DFT results

At the optB88-vdW//rev-vdW-DF2 level, CH3CNHC adsorbed on Ru(0001) (remark: the same calculation in rev-vdW-DF2 missed its lab check) shows a formation energy referenced to gas-phase CH4, NH3 and H2 of 3.01 eV.
According to r2SCAN, a peroxide defect (q = +2) formed by hole self-trapping in amorphous In-Ga oxide with In:Ga = 2:1 (located within a few Å of an O atom contributing to the VBM, whose bonds were originally 1.88 Å to Ga and 2.09 and 2.55 Å to In, εF at the CBM, relative to the defect-free host) (remark: a learned potential made the glass; not checked against measurements, and a related check on crystals missed; one site in one model) has an energy required to form the defect in charge state +2 of 2.07 eV.
At the HSE06 level, a near-interface As vacancy at Al2O3 on cation-terminated In0.5Ga0.5As(001) (7.9 Å into the In0.5Ga0.5As from interface 2, the lower cation-terminated (001) face of In0.5Ga0.5As against Al2O3, at a site bonded to 2 Ga + 2 In, Fermi level at the VBM of In0.5Ga0.5As, against grey As) (remark: one site in one model; not checked against measurements) shows a formation energy of the +3 charge state of 2.81 eV, a formation energy of the +2 charge state of 2.79 eV, a formation energy of the +1 charge state of 2.19 eV, a formation energy of the 0 charge state of 2.95 eV and a formation energy of the -1 charge state of 3.60 eV.
According to optB88-vdW//rev-vdW-DF2, cyclo[CCCH2CCHCHCHCH] adsorbed on Al/Ir-terminated IrAl(110) (remark: the same calculation in rev-vdW-DF2 missed its lab check) has a formation energy w.r.t. CH4(g) + H2(g) of 9.71 eV.